Simulation summary

the reaction Ru(cod)(CO)3(g) + 19 N2O(g) → Ru(s) + 11 CO2(g) + 6 H2(g) + 19 N2(g) (cod: 1,5-cyclooctadiene) was studied in r2SCAN+rVV10//rev-vdW-DF2 (remark: this method missed its lab check, putting depositions too far uphill), where its reaction energy from total electronic energies equals -45.13 eV, its Gibbs reaction energy at 200 °C, all gases at 1 bar each equals -57.72 eV, its Gibbs reaction energy at 300 °C, all gases at 1 bar each equals -59.94 eV and its Gibbs reaction energy at 400 °C, all gases at 1 bar each equals -62.20 eV. the aqueous cleavage of the Si-O bond of Si(CH3)(OH)2-OSi(OH)3 (a cluster model of a low-k organosilicate) by OH⁻ (3 further explicit waters, etchant at 1 mol/L, associative path) was studied in B3LYP-D4/C-PCM (remark: this method missed its lab check), where its ΔG at 25 °C from the lower to the upper of the two points defining the ωB97M-V barrier equals 79.9 kJ/mol. An O atom (bonded to 2 Ga; 3.88 Å from the defect) at interstitial H (charge -1; as a hydroxyl; nearest metals Zn at 2.5 Å, Zn at 2.7 Å, Zn at 2.8 Å, Ga at 2.9 Å and Ga at 3.0 Å) in amorphous Ga-Zn oxide (Ga:Zn = 1:2) was studied in HSE06 on r2SCAN geometries (remark: such values missed their lab check; a learned potential made the glass; it may ionize in a larger cell; metals trap two of the electrons, and in HSE06 such forms are almost never as stable as charge +1), where its C_Q (e²qQ/h) of ¹⁷O equals -5.20 MHz. A random distribution of interstitial hydrogen in molybdenum (Mo) (space group Im-3m, no. 229) (12.0 per 100 lattice sites) was studied in r2SCAN on PBEsol geometries, where its electronic density of states at the Fermi energy, N(E_F) equals 0.63 states/(eV atom). Within r2SCAN meta-GGA, an H atom (neighbours Ga at 1.61 Å (which has 3 O), Zn at 1.94 Å (4 O); nearest O at 2.64 and 2.75 Å) at an O vacancy holding one H (charge +1; as H on metal; the missing O was bonded to 1 In, 1 Ga and 2 Zn; nearest metals Ga at 1.9 Å, Zn at 2.3 Å, Zn at 2.4 Å, In at 2.5 Å and Zn at 3.2 Å) in amorphous InGaZnO4 (remark: such values missed their lab check, which had only other elements; a learned potential made the glass) is found to have a C_Q(²H) of 0.069 MHz and a η (EFG) of 0.17. Within rev-vdW-DF2 on r2SCAN+rVV10 geometries, one Ni atom on free-standing pristine monolayer h-BN, at 4% biaxial tension (remark: the same calculation in r2SCAN+rVV10 missed its lab check) is found to have a maximum binding energy over all sites, relative to the free atom (positive = bound) of 1.39 eV and a saddle-point energy for permeation relative to the free atom of 2.48 eV. one Zn atom on free-standing graphene with a six-atom hole (one ring) was studied in r2SCAN+rVV10 (remark: not checked against measurements; the atom falls into the opening, which then holds it; leaving the opening costs more), where its energy barrier for passing through the monolayer from the landing site equals 0.00 eV. Within RPBE//PBE0-D3(BJ), the gas-phase reaction C2H2 → CHC + H is found to have a 298 K enthalpy of reaction of 539.6 kJ/mol. an extra Zn atom in amorphous ZrO2 (charge +2, mean over cells) was studied in DD-PBE0 on r2SCAN geometries (remark: not checked against measurements; a learned potential made the glass), where its overall barrier to travel 10 Å from the most stable position equals 2.96 eV. an unsupported 2-cation-layer HfO2 (001) slab cleaved from the tetragonal P42/nmc phase (indexed on a 3.6 × 3.6 × 5.2 Å cell, with 2 H2O taken up on each face per 25 Å² cell) was studied in PBEsol on r2SCAN+rVV10 geometries (remark: not checked against measurements; the film left that phase as it relaxed, and what it became depends on the search; sensitive to the arrangement of H), where its size of the vacuum-level shift from one face to the other equals 0.01 eV. a single Au adatom on hydroxylated α-Al2O3(0001), with 15.3 bridging OH per nm² (unreacted with the surface) was studied in DFT (PBEsol) (remark: the same calculation in r2SCAN+rVV10 missed its lab check), where its E_b = E_slab + E_atom − E_slab+atom equals 0.85 eV. polar o-ZrO2 with 6.25% of the cations replaced by Ti ((001) film at -1% biaxial strain, one quasi-random Zr30Ti2O64 cell) was studied in DFT-LDA (remark: not checked against measurements), where its calculated E_g (counting any defect levels) equals 3.06 eV. The reaction GaCl(g) → GaCl* (adsorption of a growth species) on H-covered InN(0001)-2×2 with N adatoms (1.30 nm² cell) was studied in rev-vdW-DF2//r2SCAN+rVV10 (remark: not checked against measurements; a bond of the slab itself opens), where its adsorption energy E_ads (negative if bound) equals -1.41 eV. Within r2SCAN ΔSCF, the sodium-indium pair (Na_i–In_Si) in silicon-I (charge 0, atom: In with 4 Si at 2.45 to 2.61 Å and 1 Na at 2.59 Å, part of the defect) (remark: such values missed their lab check, which had only other elements; one k-point can split like atoms by about 0.3 eV) is found to have an In 3d XPS chemical shift vs. In on the Si site (q = -1) of 0.58 eV, an In 3d BE shift due to initial-state effects, relative to the In-on-Si defect at q = -1 of 0.56 eV and a final-state relaxation contribution to the In 3d BE shift (reference: In on the Si sublattice at charge -1) of 0.02 eV. The reaction Si-N + HF → Si-F + H-N of one molecule with one Si-N bond in amorphous SiBCN (hydrogen content 8 at.%, cell composition Si28B24N54C8H10) (at one 1.8 Å bond picked for a low transition state, with the attacked Si bonded to 3 N and 1 C, and the leaving N to 3 Si at angles of 100° and 107° to the bond) was studied in PBE0-D3(BJ) on r2SCAN+rVV10 geometries (remark: barely checked against measurements; the glass is a bond-switching model; this glass's gap and easiest reactions may be those of defects; probably about 0.2 eV too low, to judge by coupled cluster on molecules; the attacked bond doesn't fully break), where its barrier height ΔE‡ relative to the infinitely separated molecule and glass equals -0.23 eV and its activation energy relative to the molecule's lowest-energy state next to the bond equals 0.60 eV. Within DD-r2SCAN, Ru on Zr's site in monoclinic ZrO2 (space group P21/c) (net spin 1 μB at charge -3 and 0 μB at charge -4, in a metastable form at charge -4) (remark: one charge is never the lowest (negative U); it has rearranged away from the named sites; the host also self-traps holes; such values missed their lab check) is found to have an emission FWHM at 0 K for hole capture in charge state -4 of 0.45 eV.